DFT results

the mean of r²SCAN and BEEF-vdW gives O<sub>2</sub> on an Ir(111)-supported Rh monolayer precovered with 1/2 ML of oxygen an O<sub>2</sub> dissociation barrier height of 0.34 eV, an adsorption energy of dissociatively adsorbed O<sub>2</sub> of -1.83 eV and a surface work function φ prior to O<sub>2</sub> adsorption of 6.39 eV.
the mean of r²SCAN and BEEF-vdW predicts that O2 on K(110), bare (remark: a saddle wasn't confirmed) has an O<sub>2</sub> dissociation barrier height of 0.00 eV and an adsorption energy of dissociatively adsorbed O<sub>2</sub> of -6.02 eV.